Calculated properties

At the AM05 level, LaNiZn₄ (space group P6̄m2) shows an electronic DOS in a window of about ±0.2 eV centered on the Fermi energy of 0.590 states/eV per atom.

According to hybrid DFT (HSE06), CaLuS₂ (space group P4/mmm) has an electronic DOS in a window of about ±0.2 eV centered on the Fermi energy of 0.234 states/eV per atom and a ⟨v_F⟩ of 9.588 10⁵ m/s.

At the TM level, Hf₂SiP₃ (space group P4̄m2) shows an electronic DOS in a window of about ±0.2 eV centered on the Fermi energy of 0.258 states/eV per atom.

At the vdW-DF level, SrLaCuIn (space group F4̄3m) (on the lattice of SrLaAuIn) shows an electronic DOS in a window of about ±0.2 eV centered on the Fermi energy of 0.805 states/eV per atom and a ⟨v_F⟩ of 3.801 10⁵ m/s.

At the optB88-vdW level, CuIrGa₂ (space group Fm3̄m) (on the lattice of LiIrGa2) shows an electronic DOS in a window of about ±0.2 eV centered on the Fermi energy of 0.397 states/eV per atom and a ⟨v_F⟩ of 8.003 10⁵ m/s.

At the DFT (r2SCAN) level, CaIrSn (space group P4/nmm) (-1.5% biaxial strain in the (001) plane) shows an electronic DOS in a window of about ±0.2 eV centered on the Fermi energy of 0.483 states/eV per atom, an energy relative to the unstrained structure of 5.824 meV atom⁻¹ and a mean in-plane stress (negative in compression) of -2.712 GPa.

According to DFT (r2SCAN), V₄MoC₄ (space group I4/m) has an electronic DOS in a window of about ±0.2 eV centered on the Fermi energy of 0.483 states/eV per atom.

According to WC, CaAgIn (space group I4/mmm) has an electronic DOS in a window of about ±0.2 eV centered on the Fermi energy of 0.404 states/eV per atom.

At the DFT (PBEsol) level, Sc₂O (space group P6₃mc) shows an electronic DOS in a window of about ±0.2 eV centered on the Fermi energy of 0.861 states/eV per atom, a Drude plasma energy ħω_p averaged over directions of 2.851 eV, an unscreened plasma energy in the basal plane of 2.944 eV, an unscreened plasma frequency along c of 2.655 eV, a product of resistivity and electron mean free path, averaged over directions of 13.94 10⁻¹⁶ Ω m² and a product of resistivity and electron mean free path in the ab plane of 13.64 10⁻¹⁶ Ω m².

According to LAK, HfSiCSn (space group P3m1) (on the lattice of GeSiCSn) has an electronic DOS in a window of about ±0.2 eV centered on the Fermi energy of 0.130 states/eV per atom.

At the DFT (r2SCAN) level, Mg₂Zn₃Al (space group R3̄m) (+1.6% biaxial strain in the (0001) plane) shows an electronic DOS in a window of about ±0.2 eV centered on the Fermi energy of 0.316 states/eV per atom, an energy relative to the unstrained structure of 3.013 meV atom⁻¹ and a mean in-plane stress (negative in compression) of 1.701 GPa.

According to DFT (PBEsol), TaRu₅Si₄ (space group P4/mmm) (+1.5% biaxial strain in the (110) plane) has an electronic DOS in a window of about ±0.2 eV centered on the Fermi energy of 0.387 states/eV per atom and a mean in-plane stress (negative in compression) of 5.403 GPa.

According to DFT (LDA), SrGeP (space group P4/nmm) has an electronic DOS in a window of about ±0.2 eV centered on the Fermi energy of 0.299 states/eV per atom.

According to vdW-DF-cx, LiCaZnF₆ (space group P312) (on the lattice of LiSrZnF6) (remark: doubtful: a missing or small moment may come from starting with too little spin, or none) has an electronic DOS in a window of about ±0.2 eV centered on the Fermi energy of 1.173 states/eV per atom.

According to DFT (LDA), Li₂CdIn (space group F4̄3m) (on the lattice of Li2IrIn) has an electronic DOS in a window of about ±0.2 eV centered on the Fermi energy of 0.207 states/eV per atom and a ⟨v_F⟩ of 12.28 10⁵ m/s.

At the r2SCAN-L level, FeCd₂Ag (space group P4/mmm) (+2% biaxial strain in the (001) plane) shows an electronic DOS in a window of about ±0.2 eV centered on the Fermi energy of 0.547 states/eV per atom, a ⟨v_F⟩ of 5.403 10⁵ m/s, a spin polarization around the Fermi energy of -42.27 %, a largest local magnetic moment (spin contribution) of 2.810 μ_B and a mean in-plane stress (negative in compression) of 1.359 GPa.